* PtSeSn(100) slab (space group Pca2_1), 6.3 Å thick film: r2SCAN meta-GGA theoretical E_gap 0.18 eV
* Ca4PbTe5(100) slab (space group I4/mmm), 9.0 Å thick film: DFT (PBEsol) electron affinity (EA) 3.28 eV
* BaSrO2 (space group P-6m2), (11-20) surface, 9.1 Å film: DFT (PBEsol) electron affinity (EA) 1.14 eV
* Nb5Sn (space group C2/m): r2SCAN meta-GGA lattice parameter a 4.626 Å, b lattice parameter 13.80 Å, c-axis lattice parameter 3.480 Å
* Bi2RuZr6 (space group P31m): DFT-LDA mean density of states in a window of roughly ±0.4 eV centred on E_F 0.953 states/eV per atom
* DyTl (space group Pm-3m): DFT (PBEsol) total magnetic moment per atom 2.31 μB per atom
* Ga6Sr (space group P4/mmm), neutral interstitial Sr, Sr-rich case, periodic cell with 28 atoms: BEEF-vdW (remark: doubtful: it includes the strain energy of another functional's geometry) E_f 3.85 eV
* B2CoFe3 (space group Fmm2): DFT (PBEsol) total magnetic moment per atom 0.99 μB per atom
* GeNiZr4 (space group I422): PET-OMat-S (machine-learned potential) C44 46.87 GPa, Poisson's ratio (Hill) 0.355, polycrystalline P-wave velocity 4.615 km s⁻¹, shear sound speed (polycrystalline) 2.189 km s⁻¹, θ_D from the mean sound velocity 273.3 K
* L12 InPt3, Pt-site Sn, sublattice concentration 1/24: PET-OMat-S (machine-learned potential) substitution energy -0.35 eV
* BrCl4Cs4I3Pb2 (space group Amm2): PET-MAD-S 1.6 (machine-learned potential) ΔH_f -1.77 eV per atom
* Au3Hf2Pd (space group P4mm), Hf-site Ti (next to 9 Au and 1 Pd), sublattice concentration 1/8: vdW-DF2 (remark: doubtful: it includes the strain energy of another functional's geometry) substitution energy 0.45 eV
* Pt4NiAl2Co3 (space group Amm2): r2SCAN meta-GGA mean density of states in a window of roughly ±0.4 eV centred on E_F 0.468 states/eV per atom, electron spin polarization in an energy window around E_F -45.76 %, isotropic shear modulus μ (Hill approximation) 81.97 GPa, Young's modulus (Voigt–Reuss–Hill average) 216.3 GPa, largest atomic spin magnetic moment 2.085 Bohr magnetons, Poisson's ratio (Hill) 0.319
* LaN2OTa(010) slab (space group P2_1/m), 5.8 Å thick film: DFT (PBEsol) surface energy γ 1.16 J/m²
* YCu4As2 (space group P42/mnm), (100) surface, 11.0 Å film: r2SCAN meta-GGA surface energy γ 1.06 J/m²
* NbRh2Ru4Ta (space group P4/mmm): r2SCAN meta-GGA mean density of states in a window of roughly ±0.4 eV centred on E_F 0.904 states/eV per atom
* HfNiSi2(100) slab (space group P4/nmm), 14.6 Å thick film: r2SCAN meta-GGA work function Φ 4.46 eV
* Ga3LaRu2 (space group P6/mmm): HSE06 hybrid DFT mean density of states in a window of roughly ±0.4 eV centred on E_F 0.584 states/eV per atom
* LaRh2 (space group P6_3/mmc): MS-B86bl theoretical E_gap 0.00 eV [experimental value: LaRh2 (Fd-3m): band gap = 0 eV (a metal, no gap)]
* B3N2P (space group I-4m2), (100) surface, 5.5 Å film: r2SCAN meta-GGA surface energy γ 1.30 J/m²
* Al3As2In2P3 (space group Cm): DFT (PBEsol) incompressibility 73 GPa
* Fe8Mn (space group I4/mmm): DFT (PBEsol) (remark: without LO-TO splitting) ω_max(Γ) 317 1/cm
* Ga18TeSe11S6 (space group P31m): evGW0@PBEsol theoretical largest E_g near the Fermi energy 1.973 eV, theoretical electronic gap between occupied and empty levels 1.973 eV
* Sb3AsSe6 (space group P21/m), sheet, 2 layers: rVV10 m_e* 0.22 m0